First-principles data

When the 3C-SiC(111) C face with a mixed CN/P (2:1) termination is calculated with VASP (PBE) (remark: counted from the hydrogen-terminated face), the surface stress change is -5.69 N/m. We ran GGA-PBEsol on a 2:1 CN:I mixed monolayer on the silicon face of cubic (3C) SiC(111) strained by −2% (remark: counted from the hydrogen-terminated face) and found that its surface stress change is -6.73 N/m. We ran our DFT code (LDA) on −2.3%-strained Si-polar 3C-SiC(111) with adsorbed bromine (remark: counted from the hydrogen-terminated face) and found that its surface stress change is -10.9 N/m. When ⅓ Cl + ⅓ F + ⅓ H on diamond (111) is calculated with GGA-PBEsol (remark: counted from the hydrogen-terminated face), the surface stress change is -3.62 N/m. We ran GGA-PBEsol on (2/3 CN + 1/3 CH₃)/3C-SiC(111) (C face, ε = +0.8%) (remark: counted from the hydrogen-terminated face) and found that its surface stress change is -2.68 N/m. When the silicon face of cubic (3C) SiC(111) strained by −0.5% with hydrogen on two thirds of the sites and OLi on the rest is calculated with GGA-PBEsol (remark: counted from the hydrogen-terminated face), the surface stress change is 0.0736 N/m. We ran our DFT code (LDA) on strained Si(111) (−1%) functionalized with ⅔ monolayer of H and ⅓ monolayer of Sb (remark: counted from the hydrogen-terminated face) and found that its surface stress change is -0.465 N/m. When ⅓ Cl + ⅓ H + ⅓ NH2 on the Si face of 3C-SiC(111) is calculated with our DFT code (LDA) (remark: counted from the hydrogen-terminated face), the surface stress change is -0.896 N/m. We ran GGA-PBEsol on −1% strained Si(111) with a mixed 2:1 H/SiH₃ termination (remark: counted from the hydrogen-terminated face) and found that its surface stress change is 0.0615 N/m. When Ge(111) with 1/3 ML each of As, Cl and F under +3% strain is calculated with VASP (PBE) (remark: counted from the hydrogen-terminated face), the surface stress change is 0.454 N/m. When Si(111) terminated with 2/3 ML CH₃ and 1/3 ML SiH₃ under +3% strain is calculated with our DFT code (LDA) (remark: counted from the hydrogen-terminated face), the surface stress change is -0.0848 N/m. When ⅔ CN + ⅓ Sb on the Si face of 3C-SiC(111) at −1.5% strain is calculated with GGA-PBEsol (remark: counted from the hydrogen-terminated face), the surface stress change is -5.44 N/m. When ⅔ CN + ⅓ I on the Si face of 3C-SiC(111) at −0.5% strain is calculated with our DFT code (LDA) (remark: counted from the hydrogen-terminated face), the surface stress change is -5.56 N/m. We ran VASP (PBE) on ⅓ H + ⅓ NC + ⅓ OH on the Si face of 3C-SiC(111) (remark: counted from the hydrogen-terminated face) and found that its surface stress change is -0.491 N/m. When Ge(111) with mixed As/CN/P termination (1/3 ML each) under +0.5% strain is calculated with GGA-PBEsol (remark: counted from the hydrogen-terminated face), the surface stress change is 2.18 N/m. We ran our DFT code (LDA) on a 2:1 mixed SH/SiH₃ monolayer on Si(111) (remark: counted from the hydrogen-terminated face) and found that its surface stress change is -0.0871 N/m.